Calculated properties

Calculations on Cd in solid solution in Mo3Si (Pm-3n) (element-rich limits at μ_i = μ_i(pure element) or where a vacancy formation energy reaches zero, other compounds neglected) with optB86b-vdW on r2SCAN geometries (remark: the same calculation in r2SCAN missed its lab check; this route is in doubt) yield a Mo-rich equilibrium activation enthalpy of diffusion via V_Mo, with its most stable site as the zero of energy of 5.95 eV and an activation energy for Mo-vacancy-mediated diffusion at equilibrium under Si-rich conditions, referenced to the most stable site of 3.91 eV.

With r2SCAN with a full core hole, we obtain for an O atom (of a hydroxyl; neighbours Zn at 1.96 Å (which has 4 O), In at 2.30 Å (6 O), In at 2.30 Å (5 O); H at 0.975 Å; 0.98 Å from the defect) at interstitial H (charge +1; as a hydroxyl; nearest metals In at 2.6 Å, Zn at 2.6 Å, In at 2.7 Å, In at 2.7 Å and In at 3.0 Å) in a-In-Zn-O (cation ratio In:Zn = 2:1) (broadened by 1 eV, energy scale aligned to the experimental peak of ZnO) (remark: such values missed their lab check; a learned potential made the glass; includes a lasting rearrangement of the glass) a photon energy at which the O K-edge absorption cross section first reaches 0.25 Mb of 533.32 eV, an O K-edge absorption centroid position in the 528–548 eV window of 539.70 eV, an O K-edge XAS peak position (1st of 4 peaks) of 536.0 eV, an O K-edge absorption peak energy (2nd of 4 peaks) of 542.0 eV, a position of the 3rd of 4 oxygen K-edge X-ray absorption peaks of 544.2 eV and an O K-edge XAS peak position (4th of 4 peaks) of 547.2 eV.

Calculations on Sc on Sb's site in orthorhombic Sb2Se3 (Pnma) (on the 4c site with 5 Se neighbours at a mean 2.84 Å) with r2SCAN+rVV10 yield a nearest-neighbor Sc-Se distance (charge state +2) of 2.68 Å, a displacement of Sc from the lattice site in charge state +2 of 0.79 Å, a nearest-neighbor Sc-Se distance (charge state 0) of 2.55 Å and a displacement of Sc from the lattice site in charge state 0 of 0.26 Å.

With r2SCAN on r2SCAN+rVV10 geometries, we obtain for an N atom (bonded to 2 C and Zr, and to Si of the surface; one of 2 alike) of intact adsorbed ZrCp(NMe2)3 on dehydrated a-SiO2 (strained, exposed Si sites, 1.4 free OH nm⁻²) (adsorbed at an areal density of 0.69/nm²) (remark: one small patch, and a learned potential made the glass; the surface is metastable, as it has a lower form; partly dissociated, with a bond stretched by over 18%; at best metastable, as a reacted form is lower) a N Bader charge (ground state) of -1.45 e, an atoms-in-molecules (AIM) charge on N with the core vacancy present and its charge counted of -1.28 e, a gain in QTAIM electron population of the adsorbate due to the core hole (exaggerates the charge transfer) of 0.16 and a peak-to-peak variation of the initial-state nitrogen 1s shift among like atoms of 0.06 eV.

Calculations on a C atom (in C5H7O2; bonded to O and 2 C; one of 2 alike) of reacted acetylacetone (enol) (split into C5H7O2 (on Y) and H (on O)) on bixbyite-phase Y2O3 (111) surface after fluorination (3.1 × 10¹⁴ bridging F atoms/cm²) (adsorbed at an areal density of 0.52/nm²) with r2SCAN+rVV10 (remark: other products may be lower) yield a bond distance R(C–O) of 1.26 Å, a shortest C–C bond of 1.41 Å, an upper end of the C–C bond-length range of 1.50 Å and a Δz above the uppermost heavy atom of the adsorbate-free surface of 1.9 Å.

With r2SCAN on HSE06 geometries, we obtain for a Rh(Ti) center in tetragonal O3SrTi (charge +1, spin 1, about C1 symmetry, nucleus: Sr with 12 O at 2.66 to 2.86 Å, 3.38 Å from the atom with the most spin) (remark: some of the distortion may be the host's own) a nuclear quadrupole coupling constant of ⁸⁷Sr of 6.51 MHz and a spin-up minus spin-down electron count in the atom's Voronoi cell of 0.002 electrons.

With B3LYP-D4/C-PCM with no outer waters, we obtain for aqueous [CaBr(H2O)6]⁺ (capped octahedral, singlet) a length of the O–H bond to the most positive H atom of 0.969 Å, a vibrational zero-point energy of 370.9 kJ mol⁻¹ and a CN_Ca of 7.

Calculations on Na migration by the interstitial mechanism in Ta5N6 (P63/mcm) with r2SCAN meta-GGA (remark: not checked against measurements; the ideal crystal is unstable in this method; a lower path may be missing; may be a little too low, as the path may rely on the cell's periodic images) yield a migration barrier within the (001) plane of 4.97 eV, an upper bound on the 3D migration barrier of 8.60 eV and a solution energy at the highest saddle point, relative to bulk Na of 5.33 eV.

With r2SCAN meta-GGA, we obtain for substitutional C on the Si sublattice at the B20 CoSi(001)/Ta-terminated WC-type TaN(0001) coincidence interface (1 solute per 1.54 nm², 8:21 surface unit cell match, twist angle 0°, TaN strain -0.5% and -1.5%) (remark: not checked against measurements; an idealized interface, with no sites tried inside the TaN; r2SCAN probably overstates its magnetism; may not be fully relaxed; the host has moments that may be an artifact; the interface was relaxed in a higher electronic state; the conductor would break within itself first) a segregation energy at the TaN fracture surface relative to substitutional solute in bulk CoSi (negative if favourable) of -2.11 eV.

With G0W0@ωB97X-D3(BJ)//ωB97X-D3(BJ), we obtain for gaseous GeCl4(NMe3) (name: tetrachloro(trimethylamine)germanium) a vertical ionization energy from occupied level 1 (counted from the HOMO, degenerate levels as one) of 10.7 eV, a vertical ionization energy from occupied level 2 (counted from the HOMO, degenerate levels as one) of 10.8 eV, a vertical ionization energy from occupied level 3 (counted from the HOMO, degenerate levels as one) of 11.3 eV, a vertical ionization energy from occupied level 4 (counted from the HOMO, degenerate levels as one) of 11.7 eV, a vertical ionization energy from occupied level 5 (counted from the HOMO, degenerate levels as one) of 12.1 eV and a vertical ionization energy from occupied level 6 (counted from the HOMO, degenerate levels as one) of 13.4 eV.

Calculations on an In atom (bonded to 6 O at 2.04 to 2.35 Å) in amorphous In-Ga-Zn oxide (In:Ga:Zn = 1:4:1) (defect-free, quenched sample 6) with LAK on r2SCAN geometries (remark: such values missed their lab check, which had only other elements; a learned potential made the glass; the sign means little, as η is near 1) yield a quadrupole coupling constant C_Q of ¹¹⁵In of -165 MHz.

Calculations on the (V(O) + Mg(Hf)) complex in monoclinic HfO2 (O site, CN = 4 (Hf), d_avg = 2.20 Å, M = 1 μB (q = -1), 0 μB (q = -2), metastable at q = -1) with HISS + one-dimensional multiphonon theory with HSE06 coupling (remark: depends on where the coupling is taken; such values missed their lab check badly, and real capture can be far faster) yield a σ_n (direct multiphonon, 300 K, q = -1) of 1.8e-18 cm².

With RPBE + transition-state theory with a kT/h prefactor, we obtain for threefold-coordinated Si atom bonded to two N and one O, close to the Si4O5N2/Si(001) interface (1.9 Å into the amorphous Si4O5N2 from interface 1, total charge 0, reaction: Si• + H2S → Si-SH + H) (remark: one path at one site in one model; no saddle lies above both ends; not checked against measurements) a log10(k_f/s⁻¹) with zero-point energy correction at 125 °C of 5.9 and a log10(k_f/s⁻¹) with zero-point energy correction at 400 °C of 9.0.

With HSE06 hybrid DFT, we obtain for a H interstitial next to substitutional vanadium on the Si site in 4H-CSi (P63mc) (4H polytype, charge +1, spin 1/2, on the quasi-cubic site of Si, about C1 symmetry, nucleus: Si with 4 C at 1.85 to 1.95 Å and 1 V at 2.58 Å, 2.58 Å from the atom with the most spin) (remark: the isotropic part lacks core polarization) a ²⁹Si HFC A_xx (principal value of smallest magnitude) of -13.5 MHz, a ²⁹Si principal hyperfine coupling constant (intermediate in magnitude) of -14.5 MHz and a ²⁹Si HF tensor principal value A_ii (largest in magnitude) of -15.6 MHz.

Calculations on a Hg(Ge) center in rutile GeO2 (charge +1, spin 1/2, about D2h symmetry, nucleus: O with 3 Ge at 1.86 to 1.89 Å, 4.38 Å from the atom with the most spin, mean of 2 alike) with DD-PBE0 on HSE06 geometries yield a ¹⁷O Fermi contact term of -12.5 MHz, an anisotropic part b of the ¹⁷O hyperfine interaction (A∥ = a_iso + 2b) of -7.19 MHz, a ¹⁷O quadrupole coupling constant of 8.12 MHz and a spin-up minus spin-down electron count in the atom's Voronoi cell of 0.039 electrons.

With HSE06 hybrid DFT, we obtain for a Si(Al) center in α-Al2O3 (R-3c) (spin-polarized, total moment 0 μB at charge state +1 and 1 μB at charge state 0) (remark: one charge is never the lowest (negative U); from an extrapolated curve; such barriers missed their lab check, and real ones can be far lower) a height of the crossing point above the initial-state minimum in the configuration coordinate diagram, electron capture at q = +1 of 0.45 eV and a Marcus-theory energy barrier to electron capture, initial charge +1 of 0.43 eV.